We ran r2SCAN+rVV10 on Y2Co2Se5 [Immm, #71] and found that its calculated VBM–CBM gap is 0.00 eV. When NaAgF2 [R-3m, #166] is calculated with DFT (r2SCAN), the calculated VBM–CBM gap is 2.45 eV.